Calculations on NaSnF2Br in No. 11 with PBEsol yield a lattice constant a of 6.570 Å, a lattice constant b of 4.032 Å, a lattice constant c of 7.885 Å, a density of 4.223 g/cm³, a mean distance to the nearest neighbour of 2.363 Å and a β of the conventional cell of 102.2 °.